First-principles data

Within DFT (LDA), HgPbS2 [P-4m2] is found to have an electron effective mass m* of 0.24 m₀.
Within DFT-PBEsol, HgIn4As4Se [R3m] is found to have a V/N of 28.3 Å³ per atom.
SrIn5 [P6/mmm] ([11-20]–[0001] shear strain: +2.25%) was studied in TPSS, where its electronic density of states near the Fermi level (within about 0.2 eV) equals 0.492 states/eV per atom.
BaCa3P4As4 [Cm] was studied in DFT-PBEsol, where its volumetric mass density equals 4.203 g/cc, its mean nearest-neighbour distance equals 2.574 Å, its unit cell dimension a equals 9.203 Å, its length of lattice vector b equals 7.393 Å, its lattice parameter c equals 8.382 Å and its cell angle beta (conventional cell) equals 109.3 °.